{"formula": "MoGeAs", "sg": "Cm", "case": "temperature: 300", "xc": "Boltzmann equation in the hybrid HSE06", "HSE06 lattice thermal conductivity κ_lat at 300 K, averaged over x, y and z [W/(m K)]": 21.4, "smallest principal value of the HSE06 BTE lattice thermal conductivity tensor at 300 K [W/(m K)]": 18.99, "ratio of largest to smallest principal lattice thermal conductivity at 300 K from the phonon Boltzmann equation at the HSE06 level": 1.21, "HSE06-BTE average phonon linewidth normalized by frequency at 300 K [%]": 0.31, "off-diagonal fraction κ_OD/κ_L at 300 K from phonon Boltzmann transport at the HSE06 level [%]": 0.35}
{"formula": "GaAl3O6", "sg": "R3", "case": "temperature: 300", "xc": "Boltzmann equation in the hybrid HSE06", "HSE06 lattice thermal conductivity κ_lat at 300 K, averaged over x, y and z [W/(m K)]": 18.3, "smallest principal value of the HSE06 BTE lattice thermal conductivity tensor at 300 K [W/(m K)]": 17.84, "ratio of largest to smallest principal lattice thermal conductivity at 300 K from the phonon Boltzmann equation at the HSE06 level": 1.08, "HSE06-BTE average phonon linewidth normalized by frequency at 300 K [%]": 1.04, "off-diagonal fraction κ_OD/κ_L at 300 K from phonon Boltzmann transport at the HSE06 level [%]": 2.51}